Computed values

Calculations on the etch step (*O)2SiF2 + HF(g) + HF(g) → (*O)SiF3 + *OH + HF(g) (HF breaking the Si-O back bond, with a second HF as the proton's relay; once the site has reacted with 1 HF) on SiO2 (amorphous, free surface OH: 1.4 nm⁻²) (Si center, neighbors before reaction F (1.58 Å), F (1.58 Å), O (1.59 Å) and O (1.61 Å), scission of the 1.59 Å bond, 1.45 nm² cell) with transition-state theory on HSE06-D3(BJ)//r2SCAN+rVV10 with a ωB97M-V cluster correction (remark: r2SCAN+rVV10 missed its lab check on barriers; one patch of a glass that a learned potential made; one site of one small amorphous model; other bonds change too; the surface is metastable, as it has a lower form) yield a decadic logarithm of the barrier-crossing rate constant in s⁻¹ from the adsorbed state at 25 °C of -10.6, a decadic logarithm of the barrier-crossing rate constant in s⁻¹ from the adsorbed state at 250 °C of -1.4 and a decadic logarithm of the barrier-crossing rate constant in s⁻¹ from the adsorbed state at 600 °C of 3.4. Calculations on the reaction O-Co(C5H5)* + H2O → O-Co(OH)* + CpH (co-reactant's ligand exchange; following O-H* + CoCp2 → O-Co(C5H5)* + CpH; the grafted Co is bonded to one O and two OH of the surface) on hydroxylated (0001) surface of α-Al2O3 with a bridging OH density of 15.3 nm⁻² (1.37 nm² slab cell) with transition-state theory on HSE06-D3(BJ)//r2SCAN+rVV10 (remark: r2SCAN+rVV10 missed its lab check on barriers; a higher saddle may lie on the way; the products lie above the transition state; the reference surface isn't in its lowest form; the reference surface relaxed to a lower form; the surface rearranged as it relaxed) yield a log k (base 10, s⁻¹) referenced to the adsorbed state, T = 300 °C of 2.4 and a log k (base 10, s⁻¹) referenced to the adsorbed state, T = 400 °C of 3.9. Calculations on the etch step (*Ge)2(*SiH)Ge(OH) + H2O(g) + H2O(g) → (*Ge)(*SiH)Ge(OH)2 + *GeH + H2O(g) (H2O breaking the Ge-Ge back bond, with a second H2O as the proton's relay) on Si0.5Ge0.5(100)-2×1 with one H saturating the dangling bond of each dimer atom (periodic slab with a lateral area of 1.22 nm²) with transition-state theory on HSE06-D3(BJ)//r2SCAN+rVV10 with a ωB97M-V cluster correction (remark: r2SCAN+rVV10 missed its lab check on barriers; one random arrangement of the alloy) yield a decadic logarithm of the barrier-crossing rate constant in s⁻¹ from the adsorbed state at 25 °C of -22.3, a decadic logarithm of the barrier-crossing rate constant in s⁻¹ from the adsorbed state at 250 °C of -8.0 and a decadic logarithm of the barrier-crossing rate constant in s⁻¹ from the adsorbed state at 600 °C of -0.4. Calculations on the etch step (*N)SiF3 + HF(g) + HF(g) → *NH + HF(g) + SiF4(g) (HF breaking the last Si-N back bond, with a second HF as the proton's relay; once the site has reacted with 2 HF) on amorphous Si3N4 with 4.3 F and 4.3 NH per nm² (at the Si that starts bonded to F at 1.57, F at 1.57, F at 1.58 and N at 1.68 Å, whose 1.68 Å bond breaks, 1.16 nm² cell) with transition-state theory on r2SCAN+rVV10 (remark: this method missed its lab check on barriers; a higher saddle may lie on the way; a proton is already shared or passed in the adsorbed state; its edge-sharing tetrahedra may be unusually reactive; one patch of a glass that a learned potential made; one site of one small amorphous model; the reference surface relaxed to a lower form; the surface is metastable, as it has a lower form) yield a decadic logarithm of the barrier-crossing rate constant in s⁻¹ from the adsorbed state at 25 °C of -10.9, a decadic logarithm of the barrier-crossing rate constant in s⁻¹ from the adsorbed state at 250 °C of -1.0 and a decadic logarithm of the barrier-crossing rate constant in s⁻¹ from the adsorbed state at 600 °C of 4.3. With transition-state theory on rev-vdW-DF2//r2SCAN+rVV10, we obtain for the reaction SiH2Cl2(g) → SiHCl2* + H* (dissociative adsorption) at the two atoms of one dimer (bare Si and bare Si) on clean Si(001)-2x1 (2.36 nm² slab cell) (remark: r2SCAN+rVV10 missed its lab check on barriers) a log k (base 10, s⁻¹) referenced to the adsorbed state, T = 800 °C of 10.3 and a log k (base 10, s⁻¹) referenced to the adsorbed state, T = 1000 °C of 10.5.